DFT results

| Formula | Symmetry | Case | Method | Remark | Result |
|---|---|---|---|---|---|
| dissociation of adsorbed C₂H₂ into 2 adsorbed CH on the N/Ti-terminated TiN(100) surface | - | - | r2SCAN+rVV10//rev-vdW-DF2 | not checked against measurements | reaction energy with each species adsorbed separately 0.97 eV |
| dissociation of gaseous MoO₂(NH₂) into MoO₂ and NH₂ | - | - | r2SCAN-D4//ωB97X-D3(BJ) | not checked against measurements | ΔE_diss(0 K) 4.12 eV |
| substrate-free HfO₂ film 6 cation layers thick, cut parallel to the (110) plane of the tetragonal P42/nmc crystal | - | indices based on a 3.6 × 3.6 × 5.2 Å unit cell, 1×2 supercell, no adsorbates, symmetry imposed | r2SCAN+rVV10 | not checked against measurements; keeps its phase only while its symmetry is held; the k-mesh can miss a band edge | ionisation energy (mean of both faces) 8.10 eV; electron affinity averaged over both surfaces 3.85 eV; computed Eg (counting any surface states) 4.2 eV |
| anatase TiO2 with 1 La for Ti and 1 interstitial H in 8 formula units | - | lowest arrangement found, stress-free, space group P1, the ideal anatase cell's axes a ≤ b | PBEsol | the same calculation in PBEsol on the r2SCAN+rVV10 structure missed its lab check | electronic contribution to the permittivity along a 6.26; relative permittivity at optical frequencies for E ∥ b 5.88; optical dielectric constant along the c axis 5.73 |
| aqueous [Hf(C2H5O7P2)(OH)(H2O)3] | - | pentagonal bipyramidal, singlet, ligand bound by 3 phosphoryl O, protonated at alcohol O and phosphoryl O; ligand, in any protonation state: 1-hydroxyethane-1,1-diphosphonate | ωB97M-V/SMD//B3LYP-D4 with 12 explicit outer waters | - | total IAO charge on the outer water molecules 0.14 e |
| amorphous InGaZnO₄ cooled from the melt at 3 K/ps | - | O atom (bonded to 1 In, 1 Ga and 2 Zn; 2.64 Å from the defect) at an O vacancy holding one H (charge -1; as H on metal; the missing O was bonded to 2 Ga and 2 Zn; nearest metals Zn at 1.3 Å, Zn at 1.6 Å, Ga at 2.3 Å, In at 2.8 Å and Ga at 3.2 Å) | LAK on r2SCAN geometries | such values missed their lab check; a learned potential made the glass; it may ionize in a larger cell; metals trap two of the electrons, and in HSE06 such forms are almost never as stable as charge +1 | ¹⁷O quadrupolar coupling constant C_Q -2.83 MHz |
| AuCu3-type YIn3 | Pm-3m | r2SCAN structure | LAK + Boltzmann transport with a constant mean free path | not checked against measurements | three-axis average of the transverse orbital MR at a field-mean free path product of 100 T nm 1.5 %; three-axis average of the transverse orbital MR at a field-mean free path product of 1000 T nm 37 %; three-axis-averaged longitudinal orbital magnetoresistance at Bλ = 100 T·nm 1.2 %; three-axis-averaged longitudinal orbital magnetoresistance at Bλ = 1000 T·nm 22 % |
| cubic lead | Fm3̄m | orientation-averaged, single crystal, diffuse surface scattering (p = 0) | PBEsol + a Boltzmann size-effect model | the lattice has imaginary phonons at 295 K in one or more functionals | electrical resistivity as a 5 nm thin film at 295 K 18.8 μΩ-cm; electrical resistivity as a 10 nm thin film at 295 K 14.9 μΩ-cm; electrical resistivity as a 20 nm thin film at 295 K 12.8 μΩ-cm; electrical resistivity as a 50 nm thin film at 295 K 11.7 μΩ-cm |
| amorphous mixed oxide of indium, gallium and zinc in the atomic proportions 1:3:2 | - | Zn atom (bonded to 4 O at 1.92 to 2.04 Å), defect-free quenched configuration #7 | r²SCAN | such values missed their lab check; a learned potential made the glass | zinc-67 quadrupolar coupling C_Q 18.5 MHz; EFG tensor asymmetry 0.14 |
| gas-phase reaction InF3 + H2O → InF2(OH) + HF | - | - | PBE0-D3(BJ) | not checked against measurements | reaction enthalpy at 298 K 18.5 kJ mol⁻¹; reaction entropy at 298 K and 1 bar 7 J/(mol K) |
| germanium | - | Fᵢ–Fᵢ complex, lowest-energy configuration for each charge state | HSE06 | - | lowest eigenvalue of the elastic dipole tensor in charge state 0 (positive for lattice expansion) 2.2 eV; middle principal value of the elastic dipole tensor Pij at q = 0 (positive = expands the crystal) 2.5 eV; highest principal component of the elastic dipole tensor, P_max (charge state 0, positive for expansion of the host) 19.0 eV |
| Sn–O bond cleavage in Sn(CH₃)(OH)₂-OSn(OH)₂CH₃ (tin-oxo photoresist cluster model) by HF in aqueous solution | - | microsolvated by 3 extra waters, 1 mol/L etchant, metal binds the entering ligand first | ωB97M-V/SMD//B3LYP-D4 | this method missed its lab check; includes the metal's uptake of water; the metal may hold too few waters; forms with a further bridge, which can be much lower, were left out | electronic energy change on forming the reactant complex from the isolated reactants -64.6 kJ mol⁻¹; electronic energy of the first transition state (Sn-F bond formation) relative to the separated reactants -65.0 kJ mol⁻¹; electronic energy of INT1 (scissile bond intact, new group other than water bound to the metal) relative to the isolated reactants -107.1 kJ mol⁻¹; second-step (2 H transfers) transition-state electronic energy relative to the reactants at infinite separation -60.9 kJ mol⁻¹; electronic energy of IM2 (uncleaved, with a new non-water group attached to the metal) relative to the sum of the isolated reactant energies -114.2 kJ mol⁻¹; electronic energy of TS3 (3 H transfers) relative to the separated reactants -64.0 kJ mol⁻¹ |
| hydroxylated α-Al₂O₃(0001) (15.3 bridging OH/nm²) | - | C atom (in C8H11O2Si; bonded to 3 H and O; one of 2 alike) of the adsorbed product of the step O-H* + SiPh(OMe)3 → O-SiPh(OMe)2* + MeOH, areal coverage of 0.73 per square nanometer | r2SCAN ΔSCF on r2SCAN+rVV10 geometries | its lab check passed, but had no case like this; the product may have lower forms | C 1s core-electron binding energy (CEBE) from the adsorbate-free substrate's vacuum level on a scale anchored to one measured line 291.21 eV |
| the gas-phase dissociative ionization e⁻ + PH2(SH) → PH(SH) + H⁺ + 2 e⁻ | - | - | B2GP-PLYP-D3(BJ)//ωB97X-D3(BJ) | not checked against measurements | thermochemical threshold at 0 K 16.67 eV |
| H-covered Si(001)-2×1 | - | loss peak (mostly the Si-H stretch of SiH2 bonded to two Si; the higher in wavenumber of 2 such) in the infrared difference spectrum (after less before, reacting groups only, field normal to the surface, 20 cm-1 line width) of the step H* + H* → H2(g) (with both atoms from the first of two neighbouring top atoms that aren't dimerised (SiH-H and GeH-H); each site atom also has an outer H), 2.4 nm² cell | r2SCAN+rVV10 | the product may have lower forms | vibrational frequency in the harmonic approximation 2199 cm⁻¹ |
| cubic boron nitride | - | V_{N}–V_{B} complex, charge -2, atom: B with 4 N at 1.47 to 1.62 Å, 2.5 Å from the defect | r²SCAN | the vacancy's electrons may be shared out unevenly | QTAIM atomic charge of B in the ground state 2.20 e; Δq_Bader(B) relative to the pristine bulk 0.01 e |
| β-Si₃N₄(0001) with 6.0 × 10¹⁴ NH₂/cm² and 6.0 × 10¹⁴ NH/cm² | - | etch step (*N)2(*NH)GeF + HF(g) → (*N)2GeF2···*NH2 (HF adding across the Ge-N back bond (to *NH); Ge in place of the reacting Si atom), simulation box with 1.50 nm² in-plane area | r2SCAN+rVV10 | - | μ⊥(products adsorbed) − μ⊥(initial surface) per cell, positive toward the vacuum -0.16 e Å |
| tetragonal diplatinum silicide | I4/mmm | random distribution of platinum vacancies, Pt-site fraction 9%, overall site fraction 6.1/100 | PBEsol | even the perfect host changes shape in PBEsol, so it may not keep this structure | density of states at the Fermi level 0.30 states/(eV atom) |
| polar Pca2₁ phase of ZrO₂ with 6.25 cat.% Gd and F on 3.12% of anion sites | - | cell relaxed to zero stress, single Zr₃₀Gd₂O₆₂F₂ SQS, all units switched together via the tetragonal structure | LDA | the same calculation in r2SCAN+rVV10 missed its lab check; real films switch at far lower fields | intrinsic switching field from the maximum slope of the energy path, forward 8.6 MV/cm; intrinsic coercive field from the maximum slope of the switching path, backward 8.7 MV/cm |
| fluorinated bixbyite Y₂O₃(111), F areal density 3.1 × 10¹⁴ cm⁻² | - | reaction Y* + 3 F* + 2 Hhfac(g) → Y vacancy + YF(hfac)2(g) + 2 HF(g) at a top Y atom (originally bonded to 3 O and 3 F), periodic surface cell, 1.94 nm² in area | rev-vdW-DF2//r2SCAN+rVV10 | r2SCAN+rVV10 missed its lab check on which materials etch | energy of the overall reaction per atom removed 6.66 eV |
| bare α-Fe2O3(01-12) | - | reaction Fe(acac)2* + Hacac(g) → Fe(acac)3* + H* (on O) at a top Fe atom (originally bonded to 5 O), 1.35 nm² cell | HSE06-D3(BJ)//r2SCAN+rVV10 | not checked against measurements; a state may be metastable; crowded by its periodic images | ΔE of ligand uptake -1.68 eV |
| 4H-silicon carbide | P6₃mc | Fe_{Si} defect, 4H polytype, charge -2, spin 2, on the hexagonal site of Si, about Cs symmetry, nucleus: Si with 4 C at 1.82 to 1.91 Å, 3.07 Å from the atom with the most spin, mean of 2 alike, the lower in isotropic coupling's size of 2 such | HSE06 | sensitive to the k-mesh; the isotropic part lacks core polarization | isotropic ²⁹Si hyperfine parameter A_iso -2.65 MHz; axial spin-dipolar term b of the ²⁹Si A-tensor (A∥ = a_iso + 2b) -0.47 MHz |
| α-quartz silica | - | F_{O}–F_{O} complex, lowest-energy configuration for each charge state | HSE06 | not checked against measurements | Ω_rel at q = 0 9.4 Å^3; formation energy sensitivity to equibiaxial tensile strain in the (001) plane for the defect with charge 0, ∂E_form/∂ε -18 meV/%; dE_f/dε for uniaxial stress ∥ [100] (ε > 0 in tension, q = 0, min. over orientations) -57 meV/%; strain derivative of the defect formation energy for uniaxial stress along [100] (tensile strain positive), charge state 0, maximum over defect orientations 21 meV/% |
| first transition state in the aqueous cleavage of the Si-O bond of Si(OH)3-OSi(OH)F2 (a cluster model of SiO2) by acid hydrolysis with H3O⁺ | - | 3 further explicit waters, etchant at 1 mol/L, associative path; at this point: Si-O forms | ωB97M-V/SMD//B3LYP-D4 | - | Si(central)–O(leaving) Wiberg index 0.62; charge of the central Si in Knizia's intrinsic atomic orbital scheme 1.93 e; leaving O atom charge (IAO) -1.03 e; Wiberg bond index of the forming Si–O bond 0.21 |
| a single Cu adatom on Co(0001) with Au in a quarter of its top layer | - | - | RPBE | not checked against measurements; the added element's arrangement is assumed | adatom migration barrier for hopping in the most favourable direction 0.273 eV |
| monoclinic ZrO2 | P21/c | Mg on Zr's site next to interstitial H, in its lowest form at each charge | HSE06 | not checked against measurements | hydrostatic strain-induced shift in formation energy for charge state q = -1 at ΔV/V = -1.5%, with EF at the valence band maximum 16 meV; hydrostatic strain-induced shift in formation energy for charge state q = -1 at ΔV/V = +1.5%, with EF at the valence band maximum -8 meV; strain-induced shift in formation energy under -2% in-plane biaxial strain on (001), q = -1, EF = E_VBM 95 meV; strain-induced shift in formation energy under +2% in-plane biaxial strain on (001), q = -1, EF = E_VBM -75 meV; change in defect formation energy at -1% strain under uniaxial stress along [100], charge state -1, Fermi level at the VBM 56 meV; change in defect formation energy at +1% strain under uniaxial stress along [100], charge state -1, Fermi level at the VBM -56 meV |
| gaseous C2F5 | - | name: pentafluoroethyl radical | ωB97X-D3(BJ) | - | zero-point energy 0.675 eV; smallest harmonic wavenumber 72 cm⁻¹; highest harmonic frequency ω_max 1428 cm⁻¹ |
| Si dangling bond (two Si and one O back bonds) near the interface of La-doped HfO₂/SiO₂/Si(001) | - | 0.5 Å into the Si from interface 1, the upper (001) face of Si against SiO2, total charge 0, reaction: Si• + H2 → Si-H + H | HSE06 + transition-state theory with a kT/h prefactor | one path at one site in one model; the released atom ends up bonded, not free; may include a change elsewhere in the stack; this method missed its lab check | log10 of the forward rate constant (s⁻¹) from the ZPE-corrected barrier at 125 °C 2.7; log10 of the forward rate constant (s⁻¹) from the ZPE-corrected barrier at 400 °C 7.1 |
| Al₂O₃ film on the As-terminated In₀.₅Ga₀.₅As(001) substrate | - | As atom (bonded to 2 Al at 2.50 to 2.63 Å, 1 Ga at 2.63 Å and 1 In at 2.79 Å; 1.0 Å into the In0.5Ga0.5As from the interface) in a stack | r2SCAN ΔSCF on HSE06 geometries | atoms' shifts narrowly missed their lab check; one small model of the interface; the alloy is an ordered stand-in | As 3d chemical shift from the average binding energy in the bulk-like region of the In₀.₅Ga₀.₅As -0.02 eV |
| MoCl₅ on Cl-terminated Si₀.₅Ge₀.₅(100)-(2×1), with one Cl per dimer atom | - | molecular adsorbate, areal density 0.82 nm⁻² | rev-vdW-DF2//r2SCAN+rVV10 | not checked against measurements; one random arrangement of the alloy | adsorbate binding energy Eb (more negative = stronger binding) -0.35 eV |
| the gas-phase reaction ZnMe(SiMe3) → ZnMe + SiMe3 | - | - | CCSD(T)//PBE0-D3(BJ) | - | bond dissociation enthalpy (BDE) at 298 K 291.8 kJ mol⁻¹ |
| gas-phase reaction AlBr3(NHMe2) → AlBr3 + HNMe2 | - | - | CCSD(T)//PBE0-D3(BJ) | - | bond dissociation enthalpy (BDE) at 298 K 180.9 kJ mol⁻¹ |